{"compound": "Pd7Zn", "space_group": "Fm-3m, No. 225", "method": "HSE06", "density of states within about 0.2 eV of the Fermi level [states/eV per atom]": 1.054}
{"compound": "Ba2ZnSeO6", "space_group": "Fm-3m, No. 225", "method": "MACE-MPA-0+D3(BJ) (machine-learned potential)", "remark": "without LO-TO splitting", "highest zone-center phonon [cm-1]": 579}
{"compound": "CaLaTi2O6", "space_group": "R32, No. 155", "method": "r2SCAN", "formation energy [eV/atom]": -3.50}
{"compound": "In4BiSb2Se", "space_group": "I-42m, No. 121", "method": "SevenNet-0 (machine-learned potential)", "bulk modulus [GPa]": 33}
{"compound": "Cu4P", "space_group": "I4/m, No. 87", "system": "on the lattice of Cu4As", "method": "PBEsol", "lowest optical phonon at the zone centre (negative if imaginary) [cm⁻¹]": 54.11}
{"compound": "Fr2K4I4BrCl", "space_group": "Cm, No. 8", "method": "DD-r2SCANH", "theoretical band gap [eV]": 6.26}
{"compound": "CaZnAl", "space_group": "Imma, No. 74", "method": "PBEsol", "volume [Å³/atom]": 19.8}
{"compound": "Cd2Hg2S3Se", "space_group": "Pmm2", "method": "r2SCAN", "formation energy [eV/atom]": -0.51}
{"compound": "ordered Mg0.5Zn0.5O", "space_group": "C2/m, No. 12", "system": "-1% uniaxial strain along [010]", "method": "MACE-MPA-0+D3(BJ) (machine-learned potential)", "energy relative to the unstrained cell [meV/atom]": 0.752, "uniaxial stress, positive in tension [GPa]": -2.505}
{"compound": "RaInO6I", "space_group": "P312, No. 149", "method": "r2SCAN", "lattice constant a [Å]": 5.459, "lattice constant c [Å]": 5.866, "density [g/cm³]": 6.183, "mean distance to the nearest neighbour [Å]": 2.022}
{"compound": "Cs2PdS2", "space_group": "Immm", "method": "DD-r2SCANH", "theoretical band gap [eV]": 2.49}
{"compound": "Co3ZnAl2", "space_group": "P4/mmm, No. 123", "method": "HSE06", "volume [Å³/atom]": 11.2}